diamond cubic silicon (space group Fd3̄m, cubic), hydrogen-aluminum pair (Hᵢ–Al_Si), charge 0, Cs symmetry, local vibrational mode: the highest of 2, mainly a stretch of Si-H
functional: r2SCAN meta-GGA
remark: rough, as the stretch pulls hard on its neighbours
harmonic vibrational wavenumber: 2242 1/cm
harmonic frequency calculated in the 64-atom host supercell with one k-point: 2178 1/cm
harmonic vibrational frequency of the deuterated defect (H → D): 1601 1/cm

OH-terminated α-cristobalite SiO₂(101) with 4.9 single Si-OH groups per nm², band of the umbrella of CH3 bonded to Ga (2 modes per cell) at the reacting site after the step O-H* + GaMe3 → O-GaMe2* + CH4, 1.6 nm² cell
functional: DFT (PBEsol)
remark: such values missed their lab check in r2SCAN+rVV10; the product may have lower forms
intensity-weighted centroid of the harmonic frequencies: 1177 1/cm